DFT results

monoclinic MoAu [No. 11] by PET-OMAD-S (machine-learned potential) → energy of formation 0.16 eV per atom
monoclinic Mg2Si2PSb3 [No. 5] by HSE → energy of formation -0.19 eV per atom
monoclinic Ga6PN3Sb2 [No. 8] by GGA-PBEsol → energy of formation -0.02 eV per atom
rhombohedral ordered Mg0.4Zn0.6O [No. 166] by BLYP (remark: doubtful: it includes the strain energy of another functional's geometry) → energy of formation -2.06 eV per atom